Task: estimate the ωB97M-V//ωB97X-D3(BJ) result for gaseous Rh(OOH)Cl2 (remark: a ground state's spin is unsure).
Answer: ground-state spin degeneracy 2S+1 1

Q: What does ωB97M-V//ωB97X-D3(BJ) give for gaseous Co(tBu-dad)2 (name: bis(1,4-di-tert-butyl-1,4-diazabutadiene)cobalt) (remark: spin-contaminated)?
A: The spin degeneracy of the electronic ground state is 2.